{"formula": "solute Zr at a Σ = 3 (110) twist boundary in BCC Mo", "case": "one solute atom per 0.84 nm²", "xc": "PBEsol", "remark": "the same calculation in r2SCAN missed its lab check", "E_seg,min (from a bulk Mo substitutional site, negative if bound) [eV]": 0.04}